Relaxed structures from a DFT study of these cases:
- a C dangling bond (backed by three Si) with Al in place of the C near the interface of SiO2 on the polar faces of 4H-SiC
- a C dangling bond (backed by three Si) near the interface of SiO2 on the polar faces of 4H-SiC

They can include metastable forms and reference structures, such as a clean host or a free molecule. Learned potentials proposed many of the starting structures, and made any amorphous part.

A periodic cell (AlC90H7O63Si120, charge +3, net moment 1 μB), relaxed in r2SCAN:
281
Lattice="11.0972 0 0 -0.4268 11.089 0 -0.8096 0.6209 25.9901" pbc="T T T"
C 4.051 4.647 0.485
C 4.871 1.649 0.609
C 3.168 7.668 0.594
C 7.975 1.045 0.681
C 7.053 3.905 0.733
C 1.002 5.264 0.689
C 6.158 6.881 0.673
C 8.279 9.044 0.678
C 2.293 10.634 0.748
C 10.845 0.14 0.758
C 10.046 3.061 0.791
C 9.184 6.079 0.811
C 0.186 8.287 0.777
C 5.295 9.843 0.771
Si 2.759 5.889 1.166
Si 6.607 2.194 1.303
Si 3.689 2.957 1.29
Si 5.766 5.153 1.294
Si 4.879 8.107 1.331
Si 1.883 8.833 1.347
Si 7.031 10.325 1.27
Si 0.639 3.55 1.418
Si 8.746 4.345 1.41
Si -0.22 6.575 1.438
Si 7.853 7.338 1.353
Si 9.978 9.49 1.384
Si 4.03 11.054 1.374
Si 1.421 0.669 1.457
Si 9.615 1.38 1.509
C 2.752 5.858 3.103
C 6.596 2.154 3.186
C 3.605 2.909 3.153
C 5.733 5.121 3.173
C 7.875 7.331 3.221
C 4.878 8.084 3.201
C 1.904 8.822 3.216
C 10.001 9.53 3.245
C 7.036 10.323 3.175
C 4.029 11.051 3.23
C 1.463 0.687 3.284
C 9.601 1.397 3.322
C 0.633 3.608 3.261
C 8.738 4.362 3.257
C -0.218 6.576 3.274
Si 5.329 3.399 3.839
Si 2.342 4.152 3.844
Si 4.452 6.356 3.826
Si 6.591 8.58 3.843
Si 6.174 0.436 3.86
Si 3.189 1.181 3.883
Si 8.295 2.64 3.896
Si 10.443 4.856 3.901
Si 7.442 5.609 3.863
Si 1.498 7.084 3.857
Si 9.58 7.81 3.895
Si 3.609 9.314 3.873
Si 0.613 10.021 3.899
Si 8.723 10.756 3.908
Si 0.198 1.906 3.954
C 6.171 0.425 5.739
C 5.314 3.384 5.724
C 2.346 4.134 5.73
C 7.444 5.603 5.737
C 4.456 6.349 5.716
C 1.496 7.081 5.737
C 6.591 8.573 5.728
C 3.184 1.181 5.759
C 0.198 1.905 5.801
C 8.294 2.636 5.76
C 10.446 4.854 5.762
C 9.587 7.813 5.762
C 3.609 9.312 5.752
C 0.622 10.036 5.772
C 8.725 10.761 5.773
Si 1.481 0.675 6.423
Si 9.574 1.4 6.404
Si 6.586 2.141 6.388
Si 3.616 2.901 6.4
Si 0.641 3.637 6.4
Si 8.727 4.366 6.383
Si 5.732 5.119 6.368
Si 2.767 5.855 6.395
Si -0.213 6.586 6.383
Si 7.866 7.334 6.374
Si 4.887 8.074 6.381
Si 1.911 8.804 6.403
Si 10.009 9.536 6.413
Si 7.016 10.284 6.406
Si 4.041 11.031 6.403
C 8.733 4.362 8.246
C 5.728 5.115 8.239
C -0.21 6.587 8.246
C 7.864 7.337 8.237
C 1.481 0.675 8.295
C 9.577 1.396 8.261
C 6.582 2.132 8.258
C 3.617 2.892 8.284
C 0.647 3.634 8.262
C 2.762 5.848 8.279
C 4.889 8.068 8.264
C 1.909 8.802 8.28
C 10.013 9.541 8.283
C 7.016 10.285 8.285
C 4.038 11.026 8.286
Si 6.995 3.863 8.849
Si 9.165 6.119 8.839
Si 7.875 0.922 8.93
Si 1.913 2.407 8.939
Si 10.041 3.112 8.866
Si 4.037 4.614 8.93
Si 1.056 5.353 8.926
Si 6.167 6.835 8.901
Si 3.192 7.571 8.93
Si 0.2 8.306 8.915
Si 8.298 9.05 8.917
Si 5.311 9.787 8.935
Si 2.334 10.527 8.929
Si -0.663 11.271 8.924
Si 4.885 1.656 8.952
C 10.053 3.098 10.72
C 6.987 3.851 10.695
C 9.165 6.121 10.682
C 7.88 0.924 10.833
C 1.91 2.412 10.836
C 4.041 4.612 10.83
C 1.055 5.346 10.827
C 6.169 6.831 10.792
C 3.196 7.57 10.828
C 0.196 8.298 10.797
C 8.298 9.047 10.804
C 5.312 9.784 10.832
C 2.329 10.526 10.81
C -0.666 11.277 10.807
C 4.883 1.652 10.871
Si 8.734 4.357 11.121
Si 1.474 0.677 11.426
Si 5.774 5.094 11.409
Si -0.255 6.563 11.413
Si 7.884 7.3 11.405
Si 1.899 8.8 11.434
Si 10.016 9.545 11.414
Si 9.588 1.427 11.47
Si 6.608 2.165 11.466
Si 3.605 2.903 11.512
Si 0.606 3.624 11.472
Si 2.768 5.846 11.471
Si 4.905 8.06 11.481
Si 7.024 10.28 11.457
Si 4.025 10.999 11.492
C 8.741 4.338 12.843
C 1.479 0.677 13.281
C 5.818 5.078 13.29
C -0.281 6.532 13.311
C 7.904 7.27 13.299
C 1.881 8.794 13.305
C 10.019 9.558 13.281
C 7.025 10.277 13.343
C 9.586 1.451 13.445
C 6.622 2.174 13.397
C 0.568 3.625 13.423
C 2.787 5.857 13.376
C 4.922 8.051 13.423
C 4.023 10.978 13.411
C 3.587 2.919 13.467
Si 7.639 5.438 13.819
Si 8.358 2.878 13.901
Si 10.198 4.793 13.87
Si 4.557 6.294 13.947
Si 1.423 7.071 13.913
Si 9.601 7.813 13.864
Si 0.622 10.043 13.901
Si 6.173 0.423 13.974
Si 3.168 1.147 13.972
Si 0.226 1.873 14.01
Si 5.349 3.408 13.979
Si 2.252 4.189 14.05
Si 6.665 8.524 13.983
Si 3.558 9.213 14.045
Si 8.733 10.776 13.951
C 8.722 4.406 15.168
H 1.262 7.143 15.36
O 9.547 7.942 15.496
O 0.683 10.21 15.549
O 6.065 0.418 15.594
O 2.967 1.037 15.607
O 5.502 3.607 15.617
O 4.788 6.149 15.583
O 6.993 8.559 15.619
O 8.739 10.518 15.588
O 0.424 1.654 15.676
O 2.01 4.458 15.674
O 3.325 8.931 15.664
Si 8.495 9.002 16.145
Si 1.542 0.547 16.223
H 8.705 4.449 16.254
Si 5.187 4.896 16.544
H 10.395 1.639 17.121
Si 2.406 5.117 17.1
O 2.429 6.73 17.125
Si 3.072 8.226 17.113
Si 6.234 0.717 17.15
O 7.446 1.776 17.334
O 3.883 4.561 17.453
O 6.288 5.238 17.684
O 8.768 8.929 17.718
O 4.898 1.412 17.776
O 4.535 8.154 17.792
O 1.235 11.511 17.831
O 6.106 10.379 17.88
O 10.014 1.464 17.997
O 2.077 9.083 18.071
O 1.492 4.544 18.331
Si 8.611 2.122 18.385
O 8.796 3.736 18.57
Si 5.589 9.03 18.623
O 8.988 6.442 18.746
Si 8.395 7.949 18.935
Si 1.468 10.315 18.917
O 6.784 8.018 19.046
Si 4.578 2.175 19.163
O 3.004 2.549 19.302
Si 5.896 5.004 19.274
O 5.487 3.452 19.462
Si 8.718 5.045 19.512
Si 1.888 3.642 19.608
O 0.037 10.043 19.627
O 8.136 1.467 19.803
H 4.862 5.909 19.77
O 4.865 9.519 19.978
O 0.543 2.925 20.209
O 7.249 5.175 20.168
O 2.486 10.634 20.17
O 4.962 1.127 20.332
O 9.054 8.537 20.284
Si 4.042 10.714 20.645
O 9.814 4.807 20.727
Si 10.071 9.677 20.771
O 2.405 4.585 20.882
Si -0.558 3.476 21.237
Si 8.605 1.1 21.28
O 9.183 10.924 21.324
O 9.542 2.365 21.809
O 0.957 6.604 21.758
O -0.2 9.046 22.035
Si 1.682 5.234 22.143
O 7.288 0.933 22.239
O 4.475 10.597 22.219
O 0.483 3.991 22.584
Si 0.192 7.669 22.728
Si 5.54 11.487 23.046
O 9.95 6.864 23.209
O 2.478 5.471 23.524
O 5.038 1.48 23.83
O 1.195 7.97 23.974
O 8.898 4.477 24.066
Al 0.71 3.108 24.206
O 4.104 3.726 24.182
O 3.951 8.252 24.245
O 2.362 1.774 24.348
O 5.051 6.035 24.278
O 6.683 8.288 24.251
O 2.406 10.217 24.334
O 8.646 10.51 24.303
O 6.101 10.685 24.326
O -0.029 11.249 24.298
O 10.094 2.213 24.407
Si 9.562 5.948 24.459
Si 3.685 5.205 24.601
Si 3.993 2.249 24.731
Si 2.461 8.628 24.736
Si 5.325 7.559 24.795
Si 7.28 9.721 24.822
Si 1.451 11.341 24.917
Si 9.628 11.641 24.917
Si 8.844 3.197 25.072
O 7.607 2.081 25.246
O -0.101 5.706 25.25
O 8.489 6.754 25.347
H 6.289 4.55 25.628
H -0.646 8.857 25.671
H 4.459 10.479 25.67

A periodic cell (AlC90H7O63Si120, charge +4), relaxed in r2SCAN:
281
Lattice="11.0972 0 0 -0.4268 11.089 0 -0.8096 0.6209 25.9901" pbc="T T T"
C 4.068 4.657 0.501
C 4.89 1.667 0.621
C 6.161 6.899 0.645
C 3.183 7.709 0.579
C 7.991 1.058 0.674
C 7.062 3.931 0.72
C 1.04 5.213 0.659
C 8.291 9.073 0.658
C 2.296 10.686 0.74
C 10.848 0.175 0.757
C 10.029 3.094 0.813
C 9.209 6.095 0.782
C 0.2 8.312 0.752
C 5.301 9.869 0.772
Si 2.783 5.915 1.143
Si 6.627 2.214 1.3
Si 3.727 2.974 1.314
Si 5.788 5.18 1.295
Si 7.867 7.36 1.313
Si 4.892 8.134 1.33
Si 1.892 8.861 1.337
Si 7.04 10.344 1.27
Si 8.747 4.373 1.41
Si -0.206 6.592 1.388
Si 9.983 9.511 1.37
Si 4.039 11.078 1.382
Si 1.405 0.637 1.478
Si 9.614 1.404 1.52
Si 0.615 3.567 1.453
C 2.757 5.875 3.079
C 6.608 2.171 3.178
C 3.608 2.922 3.156
C 5.742 5.137 3.165
C -0.193 6.583 3.233
C 7.888 7.343 3.188
C 4.889 8.099 3.193
C 1.914 8.845 3.202
C 10.011 9.546 3.229
C 7.046 10.338 3.168
C 4.036 11.068 3.231
C 1.47 0.714 3.284
C 9.606 1.413 3.326
C 0.641 3.618 3.273
C 8.743 4.385 3.251
Si 5.343 3.415 3.84
Si 2.351 4.171 3.847
Si 4.463 6.373 3.82
Si 1.509 7.102 3.845
Si 6.605 8.592 3.835
Si 6.184 0.45 3.861
Si 3.2 1.193 3.892
Si 8.302 2.659 3.899
Si 10.448 4.877 3.898
Si 7.451 5.629 3.86
Si 9.592 7.82 3.872
Si 3.62 9.33 3.873
Si 0.618 10.029 3.898
Si 8.73 10.768 3.909
Si 0.197 1.919 3.967
C 6.178 0.435 5.735
C 5.32 3.394 5.718
C 2.352 4.147 5.725
C 7.449 5.615 5.729
C 4.46 6.359 5.705
C 1.503 7.093 5.723
C 9.596 7.82 5.74
C 6.601 8.581 5.716
C 3.616 9.322 5.746
C 3.189 1.192 5.759
C 0.203 1.916 5.804
C 8.3 2.648 5.757
C 10.452 4.867 5.754
C 0.629 10.049 5.765
C 8.732 10.77 5.768
Si 1.486 0.685 6.428
Si 9.578 1.409 6.408
Si 6.592 2.15 6.389
Si 3.621 2.912 6.402
Si 0.646 3.649 6.402
Si 8.732 4.378 6.383
Si 5.737 5.13 6.366
Si 2.772 5.867 6.394
Si -0.206 6.597 6.378
Si 7.874 7.344 6.369
Si 4.895 8.083 6.378
Si 1.919 8.813 6.401
Si 10.014 9.544 6.409
Si 7.022 10.291 6.405
Si 4.048 11.04 6.406
C 8.737 4.368 8.241
C 5.732 5.121 8.233
C -0.205 6.593 8.238
C 7.87 7.343 8.229
C 1.484 0.681 8.293
C 9.579 1.401 8.259
C 6.585 2.137 8.254
C 3.62 2.898 8.281
C 0.65 3.641 8.259
C 2.765 5.854 8.273
C 4.894 8.073 8.257
C 1.913 8.807 8.273
C 10.017 9.544 8.275
C 7.019 10.29 8.28
C 4.042 11.031 8.283
Si 6.997 3.868 8.849
Si 9.169 6.124 8.837
Si 7.877 0.926 8.931
Si 1.915 2.412 8.94
Si 10.043 3.116 8.866
Si 4.04 4.62 8.931
Si 1.059 5.358 8.925
Si 6.171 6.84 8.899
Si 3.196 7.575 8.929
Si 0.203 8.31 8.913
Si 8.302 9.055 8.915
Si 5.315 9.791 8.935
Si 2.338 10.531 8.929
Si -0.661 11.275 8.924
Si 4.888 1.661 8.954
C 10.053 3.098 10.717
C 6.987 3.851 10.691
C 9.166 6.121 10.677
C 7.88 0.924 10.83
C 1.911 2.413 10.833
C 4.042 4.613 10.827
C 1.056 5.346 10.823
C 6.17 6.83 10.788
C 3.197 7.569 10.825
C 0.197 8.298 10.792
C 8.3 9.047 10.799
C 5.313 9.783 10.83
C 2.33 10.526 10.806
C -0.666 11.277 10.804
C 4.883 1.652 10.87
Si 8.735 4.357 11.121
Si 1.475 0.677 11.424
Si 5.775 5.094 11.41
Si -0.254 6.563 11.412
Si 7.886 7.3 11.404
Si 1.9 8.799 11.432
Si 10.016 9.544 11.413
Si 9.588 1.426 11.471
Si 6.608 2.164 11.467
Si 3.604 2.903 11.513
Si 0.606 3.624 11.472
Si 2.768 5.845 11.473
Si 4.905 8.058 11.482
Si 7.025 10.278 11.457
Si 4.024 10.997 11.492
C 8.738 4.334 12.842
C 1.477 0.673 13.277
C 5.816 5.074 13.291
C -0.283 6.528 13.308
C 7.903 7.266 13.296
C 1.879 8.789 13.301
C 10.017 9.553 13.278
C 7.024 10.27 13.342
C 9.583 1.445 13.444
C 6.62 2.168 13.396
C 0.564 3.62 13.42
C 2.783 5.85 13.378
C 4.921 8.043 13.423
C 4.02 10.972 13.41
C 3.584 2.915 13.467
Si 7.637 5.434 13.819
Si 8.356 2.873 13.899
Si 10.196 4.789 13.869
Si 1.42 7.067 13.912
Si 9.6 7.808 13.861
Si 0.62 10.037 13.895
Si 6.17 0.415 13.971
Si 3.166 1.142 13.971
Si 0.223 1.868 14.007
Si 5.347 3.401 13.977
Si 4.553 6.286 13.951
Si 6.664 8.517 13.982
Si 3.555 9.203 14.045
Si 8.731 10.769 13.954
Si 2.246 4.182 14.054
C 8.72 4.402 15.167
H 1.258 7.139 15.36
O 9.547 7.932 15.494
O 0.68 10.199 15.542
O 6.058 0.398 15.59
O 2.962 1.03 15.605
O 5.497 3.591 15.617
O 4.771 6.129 15.589
O 6.991 8.547 15.618
O 8.736 10.504 15.591
O 0.418 1.645 15.673
O 1.988 4.439 15.682
O 3.316 8.903 15.662
Si 8.492 8.986 16.146
Si 1.535 0.536 16.216
H 8.704 4.444 16.253
Si 5.167 4.872 16.546
Si 6.219 0.682 17.148
H 10.384 1.617 17.102
Si 2.386 5.084 17.114
O 2.406 6.696 17.139
Si 3.054 8.192 17.107
O 7.43 1.738 17.346
O 3.864 4.524 17.455
O 6.26 5.207 17.697
O 8.76 8.894 17.723
O 4.882 1.376 17.775
O 4.517 8.114 17.789
O 1.22 11.489 17.824
O 6.088 10.343 17.876
O 10.014 1.447 17.985
O 2.055 9.053 18.06
Si 8.605 2.081 18.383
O 1.484 4.508 18.366
O 8.768 3.694 18.582
Si 5.573 8.991 18.614
O 8.963 6.397 18.758
Si 8.381 7.91 18.934
Si 1.445 10.285 18.899
O 6.771 7.988 19.05
Si 4.548 2.131 19.16
O 2.962 2.471 19.296
Si 5.851 4.97 19.279
O 5.43 3.422 19.478
Si 8.671 5.002 19.518
Si 1.852 3.56 19.615
O 0.01 10.023 19.612
O 8.155 1.415 19.807
H 4.821 5.881 19.777
O 4.844 9.477 19.969
O 0.495 2.886 20.248
O 7.205 5.136 20.176
O 2.456 10.591 20.162
O 4.935 1.085 20.333
O 9.055 8.481 20.291
Si 4.012 10.668 20.627
O 9.752 4.75 20.754
Si 10.066 9.631 20.762
O 2.406 4.447 20.939
Si 8.574 1.029 21.29
Si -0.637 3.408 21.258
O 9.161 10.854 21.351
O 9.492 2.293 21.871
O 1.172 6.569 21.858
O -0.149 8.985 21.999
O 7.229 0.883 22.216
Si 1.643 5.084 22.164
O 4.431 10.541 22.206
O 0.366 3.994 22.604
Si 0.313 7.658 22.727
Si 5.476 11.453 23.022
O 10.105 6.797 23.211
O 2.248 4.936 23.738
O 4.914 1.42 23.801
O 8.811 4.48 24.044
O 1.296 7.986 23.984
O 4.817 6.197 24.165
Al 0.757 3.545 24.342
O 4.368 3.774 24.274
O 6.72 8.304 24.265
O 4.015 8.513 24.266
O 2.365 10.362 24.322
O 8.628 10.641 24.302
O 6.07 10.698 24.322
O -0.04 11.314 24.27
O 2.273 2.03 24.445
Si 9.605 5.871 24.398
O 10.24 2.39 24.521
Si 4.015 2.3 24.75
Si 3.685 5.164 24.66
Si 2.499 8.774 24.738
Si 5.298 7.654 24.77
Si 7.29 9.78 24.804
Si 10.074 0.662 24.909
Si 1.415 11.494 24.911
Si 8.854 3.231 25.094
O 7.653 2.083 25.234
O -0.034 5.3 25.157
O 8.678 6.779 25.334
H 6.305 4.569 25.614
H -0.629 8.906 25.645
H 4.468 10.515 25.673

A periodic cell (AlC90H7O63Si120), relaxed in r2SCAN:
281
Lattice="11.0972 0 0 -0.4268 11.089 0 -0.8096 0.6209 25.9901" pbc="T T T"
C 4.138 4.704 0.513
C 3.189 7.622 0.608
C 7.991 1.031 0.72
C 5.04 1.598 0.67
C 0.969 5.378 0.699
C 6.184 6.884 0.686
C 8.272 9.022 0.694
C 10.806 0.058 0.786
C 9.931 3.078 0.777
C 7.026 3.903 0.779
C 9.176 6.074 0.814
C 0.182 8.3 0.806
C 5.32 9.81 0.792
C 2.347 10.469 0.806
Si 3.775 2.927 1.226
Si 0.547 3.632 1.233
Si 2.775 5.857 1.156
Si 5.767 5.166 1.297
Si 7.859 7.331 1.35
Si 4.891 8.083 1.33
Si 7.045 10.322 1.271
Si 1.445 0.566 1.374
Si 6.654 2.171 1.351
Si 8.712 4.334 1.4
Si -0.232 6.607 1.427
Si 1.908 8.771 1.362
Si 9.964 9.478 1.389
Si 4.055 11.024 1.38
Si 9.646 1.364 1.484
C 2.765 5.841 3.112
C 6.617 2.149 3.235
C 3.646 2.896 3.159
C 0.646 3.589 3.175
C 5.747 5.117 3.196
C 7.885 7.319 3.234
C 4.889 8.067 3.214
C 1.914 8.785 3.243
C 7.047 10.31 3.191
C 4.048 11.03 3.248
C 1.479 0.652 3.262
C 9.612 1.385 3.318
C 8.742 4.356 3.266
C -0.215 6.566 3.279
C 10.006 9.508 3.267
Si 3.194 1.176 3.841
Si 5.331 3.388 3.838
Si 2.352 4.115 3.779
Si 4.459 6.337 3.821
Si 6.601 8.569 3.836
Si 6.185 0.428 3.861
Si 0.228 1.893 3.885
Si 8.315 2.63 3.89
Si 10.465 4.829 3.856
Si 7.451 5.597 3.86
Si 1.505 7.057 3.85
Si 9.589 7.795 3.893
Si 3.616 9.298 3.867
Si 0.628 10.013 3.88
Si 8.739 10.748 3.896
C 3.194 1.168 5.749
C 5.328 3.378 5.741
C 2.351 4.117 5.708
C 10.459 4.838 5.747
C 7.453 5.593 5.749
C 4.463 6.338 5.727
C 1.502 7.063 5.746
C 6.599 8.562 5.737
C 6.181 0.414 5.754
C 0.212 1.895 5.772
C 8.309 2.626 5.769
C 9.593 7.798 5.774
C 3.617 9.297 5.76
C 0.63 10.02 5.775
C 8.735 10.751 5.777
Si 1.491 0.665 6.392
Si 9.593 1.392 6.38
Si 6.597 2.134 6.377
Si 3.622 2.889 6.373
Si 0.653 3.621 6.368
Si 8.742 4.356 6.366
Si 5.74 5.107 6.361
Si 2.77 5.833 6.374
Si -0.206 6.567 6.366
Si 7.873 7.323 6.367
Si 4.893 8.061 6.372
Si 1.916 8.79 6.388
Si 10.019 9.525 6.399
Si 7.025 10.274 6.396
Si 4.045 11.022 6.386
C 8.741 4.355 8.246
C 5.734 5.109 8.246
C -0.206 6.574 8.245
C 7.869 7.329 8.243
C 1.486 0.667 8.286
C 9.587 1.388 8.255
C 6.59 2.124 8.261
C 3.621 2.883 8.279
C 0.653 3.623 8.251
C 2.766 5.835 8.276
C 4.894 8.06 8.268
C 1.914 8.791 8.28
C 10.018 9.531 8.284
C 7.022 10.277 8.289
C 4.041 11.018 8.285
Si 10.048 3.103 8.85
Si 7.001 3.856 8.839
Si 9.169 6.11 8.83
Si 7.883 0.915 8.916
Si 4.889 1.649 8.937
Si 1.917 2.397 8.921
Si 4.041 4.604 8.917
Si 1.06 5.34 8.909
Si 6.17 6.828 8.894
Si 3.195 7.56 8.917
Si 0.204 8.295 8.902
Si 8.303 9.043 8.908
Si 5.315 9.781 8.924
Si 2.337 10.519 8.914
Si -0.656 11.263 8.908
C 10.056 3.092 10.714
C 6.99 3.846 10.692
C 9.166 6.116 10.681
C 7.883 0.919 10.829
C 1.912 2.406 10.831
C 4.042 4.606 10.828
C 1.055 5.339 10.823
C 6.17 6.826 10.793
C 3.196 7.563 10.826
C 0.196 8.291 10.794
C 8.299 9.042 10.805
C 5.313 9.78 10.831
C 2.33 10.521 10.806
C -0.663 11.271 10.802
C 4.884 1.647 10.87
Si 8.737 4.351 11.111
Si 1.476 0.672 11.415
Si 5.775 5.089 11.398
Si -0.254 6.557 11.404
Si 7.885 7.296 11.398
Si 1.899 8.795 11.423
Si 10.017 9.54 11.404
Si 7.023 10.277 11.449
Si 9.591 1.422 11.457
Si 6.61 2.161 11.455
Si 3.604 2.897 11.503
Si 0.608 3.618 11.461
Si 2.767 5.839 11.461
Si 4.904 8.056 11.471
Si 4.024 10.995 11.483
C 8.74 4.335 12.836
C 1.477 0.674 13.274
C 5.816 5.076 13.282
C -0.284 6.53 13.308
C 7.901 7.268 13.297
C 1.877 8.793 13.299
C 10.017 9.555 13.275
C 7.02 10.277 13.341
C 9.585 1.449 13.439
C 6.62 2.173 13.391
C 0.566 3.621 13.418
C 2.783 5.854 13.371
C 4.918 8.05 13.419
C 4.019 10.976 13.409
C 3.583 2.917 13.469
Si 7.637 5.434 13.812
Si 8.356 2.875 13.893
Si 10.196 4.789 13.863
Si 4.553 6.293 13.937
Si 1.421 7.069 13.905
Si 9.597 7.812 13.86
Si 0.618 10.042 13.895
Si 8.73 10.775 13.941
Si 6.167 0.426 13.974
Si 3.163 1.144 13.97
Si 0.224 1.87 14.003
Si 5.347 3.407 13.972
Si 6.662 8.523 13.976
Si 3.553 9.212 14.041
Si 2.246 4.19 14.054
C 8.72 4.402 15.162
H 1.259 7.145 15.352
O 9.539 7.946 15.493
O 0.671 10.21 15.543
O 6.046 0.445 15.593
O 2.956 1.029 15.604
O 5.501 3.612 15.609
O 4.781 6.152 15.57
O 6.987 8.562 15.612
O 8.735 10.519 15.577
O 0.422 1.655 15.668
O 1.986 4.47 15.674
O 3.308 8.938 15.659
Si 8.487 9.007 16.143
Si 1.53 0.545 16.229
H 8.7 4.443 16.248
Si 5.172 4.9 16.536
H 10.371 1.713 17.135
Si 2.385 5.119 17.114
O 2.423 6.736 17.112
Si 3.056 8.235 17.115
Si 6.203 0.747 17.157
O 7.423 1.79 17.34
O 3.866 4.555 17.428
O 6.262 5.261 17.67
O 8.753 8.954 17.712
O 4.863 1.44 17.773
O 4.527 8.162 17.771
O 1.221 11.505 17.831
O 6.073 10.398 17.861
O 9.982 1.506 17.996
O 2.066 9.094 18.073
O 1.485 4.57 18.347
Si 8.578 2.157 18.41
O 8.722 3.778 18.53
Si 5.564 9.052 18.615
O 8.945 6.479 18.724
Si 8.377 7.985 18.945
Si 1.451 10.319 18.941
O 6.763 8.052 19.033
Si 4.532 2.202 19.17
O 2.971 2.596 19.314
Si 5.865 5.024 19.265
O 5.47 3.468 19.438
Si 8.688 5.075 19.504
O 0.02 10.046 19.636
Si 1.859 3.701 19.679
H 4.814 5.921 19.735
O 8.108 1.492 19.813
O 4.82 9.534 19.948
O 7.21 5.222 20.148
O 0.503 2.997 20.232
O 2.474 10.645 20.179
O 4.932 1.144 20.32
O 9.017 8.598 20.282
O 9.774 4.862 20.678
Si 4.034 10.731 20.663
Si 10.051 9.718 20.808
O 2.407 4.657 20.903
Si 8.609 1.184 21.311
Si -0.543 3.599 21.331
O 9.185 10.994 21.314
O 9.498 2.47 21.78
O 1.041 6.712 21.785
O -0.238 9.067 22.053
O 7.277 0.976 22.245
Si 1.634 5.26 22.203
O 4.524 10.589 22.203
O 0.395 4.221 22.53
Si 0.19 7.692 22.758
Si 5.547 11.505 23.076
O 9.945 6.867 23.198
O 2.519 5.498 23.543
O 4.965 1.454 23.798
O 1.167 8.034 24.011
O 8.865 4.478 24.076
O 6.673 8.292 24.243
O 4.128 3.716 24.257
O 5.083 6.033 24.27
O 3.954 8.246 24.259
O 2.435 10.235 24.337
O 8.667 10.429 24.308
O 6.123 10.697 24.337
O 9.842 2.078 24.401
O -0.022 11.207 24.372
Si 9.567 5.928 24.455
O 2.375 1.8 24.639
Si 3.704 5.214 24.626
Si 4.042 2.24 24.83
Si 5.331 7.548 24.808
Si 2.467 8.642 24.759
Si 7.293 9.705 24.836
Si 9.608 11.626 24.93
Si 8.778 3.154 25.046
Si 1.451 11.312 24.998
O 7.431 2.143 25.282
O -0.096 5.82 25.252
O 8.48 6.745 25.346
H 6.267 4.518 25.675
H -0.642 8.869 25.701
H 4.472 10.455 25.692
Al 1.181 2.935 25.895
